TaNbSn intermetallic (I4mm) | DFT-r2SCAN | volume per atom: 19.1 Å3/atom
antiperovskite Y3InC | DFT-r2SCAN | degree of current spin polarization (negative when minority-spin dominated): 0.0 %
lithium aluminium sulfate (C2/m) | DFT-r2SCAN | density: 2.90 g/cm³ | energy relative to competing phases: 18 meV per atom | E_coh: 4.82 eV per atom
lead tin arsenide PbSn2As3 (C2/m) | r2SCAN+rVV10 | heat of formation: -0.01 eV per atom
zinc germanium dinitride (Pmc21) | r2SCAN, averaged at 300 K | avg. m_h*: 0.91 m_0
LaRhIn intermetallic (P-62m) | isotropic Eliashberg theory in r2SCAN | T_c obtained from the isotropic Eliashberg equations with the r²SCAN functional: 3.4 K
ThMgGa intermetallic (P-62m) | DFT-r2SCAN (remark: the magnetic order is undecided) | magnetic moment: 0.12 μB/atom
barium strontium silicide Ba2SrSi6 (P-3m1) | anisotropic Eliashberg theory in PBEsol | T_c (aniso. Eliashberg): 0.2 K
orthorhombic magnesium silicon nitride | G0W0@r2SCAN, before the exciton | computed QP gap E_g (G₀W₀, no e–h interaction): 6.33 eV
CaLaIn2 intermetallic (I4/mmm) | PBEsol with the coupling to phonons | Sommerfeld coefficient: 6.06 mJ/(mol K²)
Zr2Ga3 intermetallic (Fdd2) | DFT-r2SCAN | ξ_clean: 3395 nm | intrinsic London penetration depth calculated with r²SCAN: 69 nm | λ⟨ω²⟩ (r2SCAN): 129 meV² | logarithmic moment ω_log of the Eliashberg spectral function at the r2SCAN level: 16.6 meV
magnesium manganese arsenide MgMn2As2 (P-3m1) | DFT-r2SCAN | largest atomic magnetic moment: 4.00 μ_B | μ_0M_s: 0.00 T | lowest energy among non-FM spin configurations, referenced to FM: -346 meV per magnetic atom
calcium nickel carbide CaNiC (P42/mmc) | DFT-r2SCAN | density: 3.89 g/cm³ | energy relative to competing phases: 192 meV per atom | E_coh: 4.83 eV per atom
rubidium dibromoiodate (R-3m) | r2SCAN+rVV10 | density: 4.27 g/cm³ | energy relative to competing phases: 35 meV per atom | E_coh: 2.37 eV per atom; vs experiment: RbIBr2 (phase not stated): density = 3.84 g/cm³
Lu2IrPd intermetallic (Fm-3m) | DFT-r2SCAN | heat of formation: -1.03 eV per atom
magnesium germanium nitride (I-42d) | DFT-r2SCAN | density: 4.43 g/cm³ | energy relative to competing phases: 27 meV per atom | E_coh: 4.50 eV per atom; vs experiment: MgGeN2 (Pna21): density = 4.41 g/cm³ (X-ray density, X-ray powder diffraction)